DFT results

Compound; Case; Theory; Remark; Result
the aqueous cleavage of the Ti-O bond of Ti(OH)3-OTi(OH)3 (a cluster model of TiO2) by HCl; 3 further explicit waters, etchant at 1 mol/L, its parts already together, a path on which the metal first binds the new group; ωB97M-V/SMD//B3LYP-D4; "this method missed its lab check; includes the metal's uptake of water; the metal may hold too few waters; forms with a further bridge, which can be much lower, were left out"; "electronic energy of the reactant complex relative to the separated reactants -99.5 kJ/mol; electronic energy of the first transition state relative to the separated reactants (Ti-Cl forms) -84.4 kJ/mol; electronic energy of the first intermediate relative to the separated reactants (with the bond whole and a new group other than water on the metal) -83.6 kJ/mol; electronic energy of the second transition state relative to the separated reactants (H transfer) -40.8 kJ/mol; electronic energy of the second intermediate relative to the separated reactants (with the bond whole and a new group other than water on the metal) -86.2 kJ/mol; electronic energy of the third transition state relative to the separated reactants (Ti-O breaks) -37.6 kJ/mol"
the aqueous cleavage of the Si-Ge bond of Si(GeH3)(OH)2-GeH3 (a cluster model of SiGe) by HF; 3 further explicit waters, etchant at 1 mol/L, associative path; ωB97M-V/SMD//B3LYP-D4; this method missed its lab check; "electronic energy of the reactant complex relative to the separated reactants -32.6 kJ/mol; electronic energy of the first transition state relative to the separated reactants (Si-F forms and 2 H transfers) -2.7 kJ/mol; electronic energy of the first intermediate relative to the separated reactants (adduct) -18.8 kJ/mol; electronic energy of the second intermediate relative to the separated reactants (with the bond broken and a new group on the center) -17.4 kJ/mol; electronic energy of the third transition state relative to the separated reactants (H transfer) -16.6 kJ/mol; electronic energy of the product complex relative to the separated reactants -147.7 kJ/mol"
Si-O bond breaking in silicon oxynitride (modeled by the cluster SiF3-OSi(NH2)3) by H2O with assistance from H3PO4 in aqueous solution; 3 additional explicit water molecules, 1 M etchant, associative mechanism; ωB97M-V/SMD//B3LYP-D4; this method missed its lab check; "electronic energy of the reactant complex relative to the separated reactants -67.7 kJ/mol; electronic energy of the first intermediate relative to the separated reactants (adduct) -91.8 kJ/mol; electronic energy of the second transition state relative to the separated reactants (Si-O forms) -72.4 kJ/mol; electronic energy of the second intermediate relative to the separated reactants (adduct) -110.9 kJ/mol; electronic energy of the third transition state relative to the separated reactants (H transfer) -106.0 kJ/mol; electronic energy of the third intermediate relative to the separated reactants (adduct) -108.5 kJ/mol"
Ge–H oxidation in Ge(GeH3)2(SiH3)–H (SiGe model cluster) by HO2⁻(aq); etchant conc. 1 M, single-step oxidation, 3 added explicit H₂O; ωB97M-V/SMD//B3LYP-D4; this method missed its lab check; "electronic energy of the reactant complex relative to the separated reactants -28.6 kJ/mol; electronic energy of the product complex relative to the separated reactants -387.7 kJ/mol"
Si etch reaction in which HF2⁻(aq) accompanied by NH4⁺(aq) cleaves the Si-Si bond of the model cluster Si(SiH3)2(OH)-SiH3; microsolvated by 3 additional H2O, c(preassociated etchant) = 1 mol/L, associative path; ωB97M-V/SMD//B3LYP-D4; this method missed its lab check; "electronic energy of the reactant complex relative to the separated reactants -33.1 kJ/mol; electronic energy of the first transition state relative to the separated reactants (Si-F forms) 1.7 kJ/mol; electronic energy of the intermediate relative to the separated reactants (adduct) -19.2 kJ/mol; electronic energy of the second transition state relative to the separated reactants (Si-Si breaks and H transfer) 37.1 kJ/mol; electronic energy of the product complex relative to the separated reactants -123.9 kJ/mol"
aqueous Si-Cl scission on post-halogen-etch Si (Si(SiH3)3-Cl cluster) with F⁻ as the attacking species; no further explicit waters, etchant at 1 mol/L, direct path with no adduct; ωB97M-V/SMD//B3LYP-D4; "this method missed its lab check; with so few waters the separated reactants lie too high, so the etchant seems too reactive"; "electronic energy of the reactant complex relative to the separated reactants -3.0 kJ/mol; electronic energy of the product complex relative to the separated reactants -141.3 kJ/mol"
aqueous cleavage of the Si-O bond of SiF3-OSO2OH (a cluster model of SiO2 in sulfuric acid) by acid hydrolysis with H3O⁺; 3 additional explicit water molecules, 1 M etchant, associative mechanism; ωB97M-V/SMD//B3LYP-D4; "this method missed its lab check; probably too high, as the hydronium must stay beside the bond"; "electronic energy of the reactant complex relative to the separated reactants -78.5 kJ/mol; electronic energy of the first transition state relative to the separated reactants (Si-O forms) -68.8 kJ/mol; electronic energy of the first intermediate relative to the separated reactants (adduct) -73.1 kJ/mol; electronic energy of the second intermediate relative to the separated reactants (adduct) -95.7 kJ/mol; electronic energy of the third transition state relative to the separated reactants (Si-O breaks and 2 H transfers) -48.4 kJ/mol; electronic energy of the third intermediate relative to the separated reactants (adduct) -75.5 kJ/mol"
the aqueous cleavage of the Si-C bond of Si(OH)3-CH3 (a cluster model of a low-k organosilicate) by HF; 3 further explicit waters, etchant at 1 mol/L, associative path; ωB97M-V/SMD//B3LYP-D4; this method missed its lab check; "electronic energy of the reactant complex relative to the separated reactants -31.0 kJ/mol; electronic energy of the first transition state relative to the separated reactants (Si-F forms and H transfer) 13.7 kJ/mol; electronic energy of the intermediate relative to the separated reactants (adduct) -4.2 kJ/mol; electronic energy of the second transition state relative to the separated reactants (Si-C breaks and 2 H transfers) 105.2 kJ/mol; electronic energy of the product complex relative to the separated reactants -139.4 kJ/mol"
the aqueous oxidation of the Ge-H bond of Ge(SiH3)2(OH)-H (a cluster model of SiGe) by peracetic acid; 3 further explicit waters, etchant at 1 mol/L, one-step oxidation; ωB97M-V/SMD//B3LYP-D4; this method missed its lab check; "electronic energy of the reactant complex relative to the separated reactants -38.7 kJ/mol; electronic energy of the product complex relative to the separated reactants -425.8 kJ/mol"
the aqueous cleavage of the Ge-Ge bond of GeH2(GeH3)-GeH3 (a cluster model of germanium) by water (helped by H3PO4); 3 further explicit waters, etchant at 1 mol/L, direct path with no adduct; ωB97M-V/SMD//B3LYP-D4; this method missed its lab check; "electronic energy of the reactant complex relative to the separated reactants -27.6 kJ/mol; electronic energy of the first transition state relative to the separated reactants (Ge-O forms and Ge-Ge breaks) 123.9 kJ/mol; electronic energy of the intermediate relative to the separated reactants (with the bond broken and a new group on the center) 119.3 kJ/mol; electronic energy of the second transition state relative to the separated reactants (H transfer) 122.8 kJ/mol; electronic energy of the product complex relative to the separated reactants -1.2 kJ/mol"
aqueous cleavage of the Si-H bond of Si(OSiH3)3-H (a cluster model of silicon's native oxide) by two HF; microsolvated by 3 additional H2O, c(preassociated etchant) = 1 mol/L, associative path; ωB97M-V/SMD//B3LYP-D4; this method missed its lab check; "electronic energy of the reactant complex relative to the separated reactants -23.1 kJ/mol; electronic energy of the first transition state relative to the separated reactants (Si-F forms and 2 H transfers) -2.3 kJ/mol; electronic energy of the intermediate relative to the separated reactants (adduct) -19.8 kJ/mol; electronic energy of the second transition state relative to the separated reactants (Si-H breaks and 2 H transfers) 26.3 kJ/mol; electronic energy of the product complex relative to the separated reactants -106.2 kJ/mol"
aqueous cleavage of the Sn-O bond of Sn(OH)3-OZn(OH)(H2O)2 (a cluster model of an oxide of In, Ga, Zn or Sn, such as IGZO or ITO) by F⁻; pathway with the entering group first bound to the metal, at 1 M etchant with 3 more explicit waters; ωB97M-V/SMD//B3LYP-D4; "this method missed its lab check; includes the metal's uptake of water; the metal may hold too few waters; forms with a further bridge, which can be much lower, were left out"; "electronic energy of the reactant complex relative to the separated reactants -155.2 kJ/mol; electronic energy of the first transition state relative to the separated reactants (Sn-F forms) -126.9 kJ/mol; electronic energy of the intermediate relative to the separated reactants (with the bond whole and a new group other than water on the metal) -185.1 kJ/mol; electronic energy of the second transition state relative to the separated reactants (Sn-O breaks) -122.0 kJ/mol; electronic energy of the product complex relative to the separated reactants -160.9 kJ/mol"
the aqueous cleavage of the Si-C bond of Si(OH)3-CH3 (a cluster model of a low-k organosilicate) by H3PO4; 3 further explicit waters, etchant at 1 mol/L, dissociative path; ωB97M-V/SMD//B3LYP-D4; this method missed its lab check; "electronic energy of the reactant complex relative to the separated reactants -53.1 kJ/mol; electronic energy of the first transition state relative to the separated reactants (Si-C breaks and 2 H transfers) 115.1 kJ/mol; electronic energy of the intermediate relative to the separated reactants (with the bond broken and nothing in its place) 83.2 kJ/mol; electronic energy of the second transition state relative to the separated reactants (Si-O forms and 4 H transfers) 93.4 kJ/mol; electronic energy of the product complex relative to the separated reactants -131.0 kJ/mol"
aqueous cleavage of the Si-O bond of SiF3-OPO(OH)2 (a cluster model of phosphosilicate glass) by water (helped by H3PO4); 3 additional explicit water molecules, 1 M etchant, associative mechanism; ωB97M-V/SMD//B3LYP-D4; this method missed its lab check; "electronic energy of the reactant complex relative to the separated reactants -68.1 kJ/mol; electronic energy of the first transition state relative to the separated reactants (Si-O forms) -69.0 kJ/mol; electronic energy of the first intermediate relative to the separated reactants (adduct) -95.7 kJ/mol; electronic energy of the second transition state relative to the separated reactants (H transfer) -69.6 kJ/mol; electronic energy of the second intermediate relative to the separated reactants (adduct) -101.5 kJ/mol; electronic energy of the third transition state relative to the separated reactants (Si-O breaks) -81.0 kJ/mol"
aqueous-phase attack of the NH2O⁻ ion that cleaves the Si–N bond of Si(OH)3-NHSiH3 (a cluster representing silicon nitride); 3 additional explicit water molecules, 1 M etchant, associative mechanism; ωB97M-V/SMD//B3LYP-D4; this method missed its lab check; "electronic energy of the reactant complex relative to the separated reactants -89.6 kJ/mol; electronic energy of the first transition state relative to the separated reactants (Si-O forms) -51.9 kJ/mol; electronic energy of the first intermediate relative to the separated reactants (adduct) -82.0 kJ/mol; electronic energy of the second transition state relative to the separated reactants (H transfer) -37.5 kJ/mol; electronic energy of the second intermediate relative to the separated reactants (adduct) -44.2 kJ/mol; electronic energy of the third transition state relative to the separated reactants (Si-N breaks and H transfer) -42.3 kJ/mol"
the aqueous cleavage of the Si-N bond of Si(OH)2-NH in the ring Si(OH)2NH(SiH2NH)3 (a cluster model of silicon nitride) by water (helped by H3PO4); 3 further explicit waters, etchant at 1 mol/L, associative path; ωB97M-V/SMD//B3LYP-D4; this method missed its lab check; "electronic energy of the reactant complex relative to the separated reactants -48.4 kJ/mol; electronic energy of the first transition state relative to the separated reactants (Si-O forms) -31.3 kJ/mol; electronic energy of the first intermediate relative to the separated reactants (adduct) -46.1 kJ/mol; electronic energy of the second transition state relative to the separated reactants (H transfer) -19.4 kJ/mol; electronic energy of the second intermediate relative to the separated reactants (adduct) -48.7 kJ/mol; electronic energy of the third transition state relative to the separated reactants (Si-N breaks) -36.6 kJ/mol"